## wurtzite AlN [P63mc], Ca on Al's site next to Zn on Al's site, charge +1, spin 3/2, about Cs symmetry, nucleus: Al with 4 N at 1.86 to 1.90 Å, 1.9 Å from the atom with the most spin, mean of 2 alike, the higher in isotropic coupling's size of 2 such
PBEsol on HSE06 geometries results
remark: a state with opposed spins is lower; the ground state is unsure; the isotropic part lacks core polarization
isotropic ²⁷Al hyperfine coupling a: -5.91 MHz
axial ²⁷Al hyperfine coupling b (A∥ = a + 2b): 0.17 MHz

## alpha-Al₂O₃ [No. 167], point defect S_O, charge +1, spin 1/2, about C2 symmetry, nucleus: Al with 6 O at 1.84 to 2.06 Å, 4.74 Å from the atom with the most spin, mean of 2 alike
HSE results
remark: this charge is never the stable one; the isotropic part lacks core polarization
isotropic ²⁷Al hyperfine coupling a: 2.09 MHz
axial ²⁷Al hyperfine coupling b (A∥ = a + 2b): 1.05 MHz